First-principles data

Calculations on a single Ru adatom on Cu(111) with Ag in a quarter of its top layer with r2SCAN+rVV10 (remark: this method missed its lab check on metal adatoms; the added element's arrangement is assumed) yield an adsorption energy from the free atom (negative if bound) of -3.688 eV.
Calculations on the reaction N-H* + Hf(NMe2)4 → N-Hf(NMe2)3* + HNMe2 (Hf(NMe2)4 = tetrakis(dimethylamido)hafnium) at a full inhibitor layer of butyltrihydroxysilane (bound by Si(nBu)(OH)3 + NH2* → SiC4H11O3* + NH3; 3.4 per nm²) on amorphous Si3N4 with 4.3 NH2 and 4.3 NH per 100 Å² of surface (1.16 nm² surface unit cell, gas-phase pressure of 10 Pa) with transition-state theory on ωB97M-V//r2SCAN+rVV10 (remark: not checked against measurements; from a constrained structure, not a true saddle; its edge-sharing tetrahedra may be unusually reactive; one patch of a glass that a learned potential made; the slab has a lower form; with estimated vibrations) yield a log10 of the rate constant of the reaction from the adsorbed state in s⁻¹ (250 °C) of -54.6.